Calculated properties

Calculations on a Li2SrSiSe4(110) slab [No. 121] with r2SCAN yield a surface energy of 0.5 J/m².

With DD-RSH-CAM, we obtain for CaAl2O4 [P6322] a calculated excess of the least direct gap over the band gap by DD-RSH-CAM of 0.27 eV.

Calculations on Ba2CdS3 [No. 62] (gap: G0W0, wavelength: 589, thickness: 500) with r2SCAN with independent particles and G0W0's gap, at long wavelengths yield a long-wave refractive index by independent particles of 2.18 and a long-wave birefringence by independent particles of 0.029.

With HSE06, we obtain for CuAuAl2S4 [No. 121] a calculated band gap of 2.1 eV.

With r2SCAN, we obtain for brownmillerite Ca2FeAlO5 a magnetic moment of 0.0 μB per atom.

With r2SCAN, we obtain for elpasolite Rb2NaBiF6 a magnetic moment of 0.0 μB per atom.

Calculations on a W2As3(100) slab [No. 12] with r2SCAN yield a work function of 5.2 eV.

With r2SCAN, we obtain for a CaNi2Ge2(001) slab [No. 139] (alternative termination, non-spin-polarized) a work function of 2.4 eV.

With r2SCAN, we obtain for SrMg2N2 [No. 164] a formation energy of -0.9 eV per atom.

With r2SCAN, we obtain for LaRhGe2 [No. 63] a formation energy of -0.9 eV per atom.

Calculations on Rb2Na4Zn2O5 [P42/mnm] (no spin) with r2SCAN+rVV10 yield a formation energy of -1.5 eV per atom.

Calculations on CsCu2P [No. 141] with r2SCAN+rVV10 yield a shear modulus of 7 GPa and a Young's modulus of 21 GPa.